First-principles data

Formula	Case	Theory	Remark	Result
the aqueous cleavage of the Si-O bond of Si(OH)3-OZr(OH)3 (a cluster model of a silicate of Zr) by water (helped by H3PO4)	3 further explicit waters, etchant at 1 mol/L, associative path	PBE0-D3(BJ)/SMD//B3LYP-D4	this method missed its lab check; the metal has fewer neighbors than in many solids, so may react far more easily than its film; the metal may hold too few waters; forms with a further bridge, which can be much lower, were left out	Gibbs energy barrier at 25 °C (largest rise from the reactants or any minimum reached first) 88.8 kJ/mol; log10 of the Eyring rate per bond in s⁻¹ (25 °C, 1 mol/L of etchant) -2.8
F⁻ attack on a Hf(OH)₃-OHf(OH)₃ cluster representing HfO₂ with Hf–O bond rupture in aqueous medium	no further explicit waters, etchant at 1 mol/L, an alternative to the lowest path found, a path on which the metal first binds the new group	r²SCAN-D4/SMD//B3LYP-D4	this method missed its lab check; the metal has fewer neighbors than in many solids, so may react far more easily than its film; the metal may hold too few waters; with so few waters the separated reactants lie too high, so the etchant seems too reactive; ωB97M-V's barriers on metals are below measured ones; forms with a further bridge, which can be much lower, were left out	Gibbs energy barrier at 25 °C (largest rise from the reactants or any minimum reached first) 104.1 kJ/mol
the aqueous cleavage of the Si-C bond of SiF-CH2 at a corner of the cage Si4(CH2)6, whose other corners bear H (a cluster model of SiC) by F⁻	3 further explicit waters, etchant at 1 mol/L, associative path	r²SCAN-D4/SMD//B3LYP-D4	this method missed its lab check	Gibbs energy barrier at 25 °C (largest rise from the reactants or any minimum reached first) 155.2 kJ/mol; log10 of the Eyring rate per bond in s⁻¹ (25 °C, 1 mol/L of etchant) -14.4
the aqueous cleavage of the Ge-O bond of Ge(OH)F2-OGe(OH)3 (a cluster model of GeO2) by water	3 further explicit waters, in pure water, an alternative to the lowest path found, associative path	r²SCAN-D4/SMD//B3LYP-D4	this method missed its lab check	Gibbs energy barrier at 25 °C (largest rise from the reactants or any minimum reached first) 39.2 kJ/mol
HF-induced Si–Si bond scission in the silicon model cluster Si(SiH₃)₃–SiH₃ in the aqueous phase	3 further explicit waters, etchant at 1 mol/L, associative path	PBE0-D3(BJ)/SMD//B3LYP-D4	this method missed its lab check	Gibbs energy barrier at 25 °C (largest rise from the reactants or any minimum reached first) 147.4 kJ/mol; log10 of the Eyring rate per bond in s⁻¹ (25 °C, 1 mol/L of etchant) -13.0
the aqueous cleavage of the In-O bond of In(OH)2(H2O)-OIn(OH)2(H2O) (a cluster model of In2O3) by acetic acid	3 further explicit waters, etchant at 1 mol/L, a path on which the metal first binds the new group	ωB97M-V/SMD//B3LYP-D4	this method missed its lab check; the metal has fewer neighbors than in many solids, so may react far more easily than its film; the metal may hold too few waters; ωB97M-V's barriers on metals are below measured ones; forms with a further bridge, which can be much lower, were left out	Gibbs energy barrier at 25 °C (largest rise from the reactants or any minimum reached first, even off the path) 42.1 kJ/mol; log10 of the Eyring rate per bond in s⁻¹ (25 °C, 1 mol/L of etchant) 5.4
GeH(GeH₃)₂-H + ClO⁻ reaction (aqueous Ge–H oxidation, Ge cluster model)	3 further explicit waters, etchant at 1 mol/L, one-step oxidation	LC-ωPBE-D3(BJ)/SMD//B3LYP-D4	this method missed its lab check; B3LYP-D4 and ωB97M-V disagree, so the saddle may be misplaced; ωB97M-V's barriers for Ge and SiGe are far above those from measured etch rates	Gibbs energy barrier at 25 °C (largest rise from the reactants or any minimum reached first) 152.3 kJ/mol; log10 of the Eyring rate per bond in s⁻¹ (25 °C, 1 mol/L of etchant) -13.9
F⁻-induced Ge-Ge bond breaking in GeH(GeH₃)(OH)-GeH₃ (a germanium cluster model) in water	3 further explicit waters, etchant at 1 mol/L, an alternative to the lowest path found, associative path	ωB97M-V/SMD//B3LYP-D4	this method missed its lab check; rough, as a constrained structure stands in for a saddle; ωB97M-V's barriers for Ge and SiGe are far above those from measured etch rates	Gibbs energy barrier at 25 °C (largest rise from the reactants or any minimum reached first) 126.4 kJ/mol
aqueous-phase Ge-O bond scission by HCl in the SiGe oxide model cluster Ge(OH)₃-OSiH₃	3 further explicit waters, etchant at 1 mol/L, its parts already together, associative path	PBE0-D3(BJ)/SMD//B3LYP-D4	this method missed its lab check	Gibbs energy barrier at 25 °C (largest rise from the reactants or any minimum reached first) 35.5 kJ/mol; log10 of the Eyring rate per bond in s⁻¹ (25 °C, 1 mol/L of preassociated etchant) 6.6
aqueous cleavage of the Si-O bond of Si(OH)2-O in the ring Si(OH)2O(Si(OH)2O)2 (a cluster model of strained SiO2) by H3PO4	3 further explicit waters, etchant at 1 mol/L, an alternative to the lowest path found, associative path	r²SCAN-D4/SMD//B3LYP-D4	this method missed its lab check	Gibbs energy barrier at 25 °C (largest rise from the reactants or any minimum reached first) 69.2 kJ/mol
breaking of the Ti–O bond in the TiO₂ model compound Ti(OH)₃-OTi(OH)₃ by the HO₂⁻ ion (its O–O bond remaining unbroken) under aqueous conditions	3 further explicit waters, etchant at 1 mol/L, an alternative to the lowest path found, a path on which the metal first binds the new group	r²SCAN-D4/SMD//B3LYP-D4	this method missed its lab check; the metal has fewer neighbors than in many solids, so may react far more easily than its film; the metal may hold too few waters; ωB97M-V's barriers on metals are below measured ones; forms with a further bridge, which can be much lower, were left out	Gibbs energy barrier at 25 °C (largest rise from the reactants or any minimum reached first) 66.1 kJ/mol
Si–H cleavage reaction of Si(OH)₂F-H with OH⁻ in water	3 further explicit waters, etchant at 1 mol/L, associative path	LC-ωPBE-D3(BJ)/SMD//B3LYP-D4	this method missed its lab check	Gibbs energy barrier at 25 °C (largest rise from the reactants or any minimum reached first) 47.1 kJ/mol; log10 of the Eyring rate per bond in s⁻¹ (25 °C, 1 mol/L of etchant) 4.5
SiON wet-etch step in which HF₂⁻ cleaves the Si-O bond of the model cluster Si(NH₂)(OH)₂-OSiH₃ in water	3 further explicit waters, etchant at 1 mol/L, an alternative to the lowest path found, associative path	r²SCAN-D4/SMD//B3LYP-D4	this method missed its lab check	Gibbs energy barrier at 25 °C (largest rise from the reactants or any minimum reached first) 73.3 kJ/mol
wet-chemical oxidation of the Ge–Ge bond in the germanium model GeH₂(OH)-GeH₃ with aqueous H₂O₂ as the oxidant	3 further explicit waters, etchant at 1 mol/L, multistep oxidation	ωB97M-V/C-PCM//B3LYP-D4	this method missed its lab check; ωB97M-V's barriers for Ge and SiGe are far above those from measured etch rates	Gibbs energy barrier at 25 °C (largest rise from the reactants or any minimum reached first) 151.5 kJ/mol; log10 of the Eyring rate per bond in s⁻¹ (25 °C, 1 mol/L of etchant) -13.7
aqueous-phase Si–O bond scission in the SiO₂ model cluster SiF₃-OSiH₃ by H2O with the assistance of H₂PO₄⁻	3 further explicit waters, etchant at 1 mol/L, an alternative to the lowest path found, associative path	PBE0-D3(BJ)/SMD//B3LYP-D4	this method missed its lab check	Gibbs energy barrier at 25 °C (largest rise from the reactants or any minimum reached first) 51.8 kJ/mol
the aqueous cleavage of the Sn-O bond of Sn(OH)3-OSn(OH)3 (a cluster model of SnO2) by water	2 further explicit waters, in pure water, hydrolysis	ωB97M-V/C-PCM//B3LYP-D4	this method missed its lab check; rough, as its top isn't a saddle; the metal has fewer neighbors than in many solids, so may react far more easily than its film; the metal may hold too few waters; ωB97M-V's barriers on metals are below measured ones; forms with a further bridge, which can be much lower, were left out	Gibbs energy barrier at 25 °C (largest rise from the reactants or any minimum reached first) 48.0 kJ/mol; log10 of the Eyring rate per bond in s⁻¹ (25 °C, in pure water) 4.4